Computed values

According to HSE06, tetragonal ScIrRhSi2 in I-4m2 (remark: without LO-TO splitting) has a highest Γ-point phonon frequency of 538 cm-1.

According to r2SCAN, SrOs2O6 in P-31m (+0.5% biaxial strain in the (0001) plane) (remark: without LO-TO splitting) has a highest Γ-point phonon frequency of 673 cm-1.

According to r2SCAN, tetragonal Rb2SeCl4IBr in I4mm (remark: without LO-TO splitting) has a highest Γ-point phonon frequency of 264 cm-1.

At the r2SCAN level, cubic TiMn2Ga in Fm-3m (remark: doubtful; without LO-TO splitting) shows a highest Γ-point phonon frequency of 246 cm-1.

According to HSE06, cubic CoNi in Pm-3m (remark: without LO-TO splitting) has a highest Γ-point phonon frequency of 237 cm-1.

According to PET-MAD-S 1.6 (machine-learned potential), cubic PdAl2 in Fm-3m (biaxially strained by +3.6% in the (001) plane, cell otherwise fixed) (remark: without LO-TO splitting) has a highest Γ-point phonon frequency of 251 cm-1.

According to r2SCAN, tetragonal CuSnAs2 in I-42d (remark: without LO-TO splitting) has a highest Γ-point phonon frequency of 234 cm-1.

According to PBEsol, cubic ErMnCo4 in F-43m (remark: without LO-TO splitting) has a highest Γ-point phonon frequency of 348 cm-1.

At the r²SCAN+D3(BJ) level, monoclinic Sn5PbAs6 in Cm (using the Sn5GeAs6 cell parameters) (remark: without LO-TO splitting) shows a highest Γ-point phonon frequency of 234 cm-1.

At the PET-OMAD-S (machine-learned potential) level, monoclinic Sr2LuWO6 in C2/m ([100], [010] shear strain component = +6.75%) (remark: without LO-TO splitting) shows a highest Γ-point phonon frequency of 763 cm-1.

According to r2SCAN, monoclinic MgAg2Al2 in C2/m (remark: without LO-TO splitting) has a highest Γ-point phonon frequency of 342 cm-1.

At the r2SCAN level, rhombohedral MgHg2Sn2Se5 in R3m (remark: without LO-TO splitting) shows a highest Γ-point phonon frequency of 224 cm-1.

At the MACE-MPA-0 (machine-learned potential) level, tetragonal Fe2AlSi in P4/mmm (biaxially strained by -3.6% in the (100) plane, cell otherwise fixed) (remark: without LO-TO splitting) shows a highest Γ-point phonon frequency of 457 cm-1.

At the PBEsol level, ScAl5N6 in P3m1 (remark: without LO-TO splitting) shows a highest Γ-point phonon frequency of 829 cm-1.

According to HSE06, TaCu in P-6m2 (remark: without LO-TO splitting) has a highest Γ-point phonon frequency of 205 cm-1.

At the PBEsol level, cubic HfPdNiGa in F-43m (remark: without LO-TO splitting) shows a highest Γ-point phonon frequency of 168 cm-1.

According to r2SCAN, tetragonal Cd6S3Se2Te in P-4m2 (remark: without LO-TO splitting) has a highest Γ-point phonon frequency of 271 cm-1.

According to HSE06, tetragonal CdSiN2 in I-42d (remark: without LO-TO splitting) has a highest Γ-point phonon frequency of 929 cm-1.

At the PBEsol level, cubic copper(I) tetracyanoborate in P-43m (uniaxial strain ε = -1.5% along [001]) (remark: without LO-TO splitting) shows a highest Γ-point phonon frequency of 2267 cm-1.

According to MACE-MPA-0 (machine-learned potential), trigonal GaAlWO6 in P-31c (remark: without LO-TO splitting) has a highest Γ-point phonon frequency of 777 cm-1.

At the PBEsol level, tetragonal magnesium tin nitride in I41/amd (remark: without LO-TO splitting) shows a highest Γ-point phonon frequency of 580 cm-1.

At the r2SCAN level, rhombohedral Pb3CdS2Se2 in R3m ([11-20], [1-100] shear strain component = +2.4%) (remark: without LO-TO splitting) shows a highest Γ-point phonon frequency of 235 cm-1.

At the PET-OMat-S (machine-learned potential) level, tetragonal HfScCu in P4/mmm (remark: without LO-TO splitting) shows a highest Γ-point phonon frequency of 194 cm-1.

According to PBEsol, orthorhombic Cd2SnSe2S2 in Fmm2 (remark: without LO-TO splitting) has a highest Γ-point phonon frequency of 330 cm-1.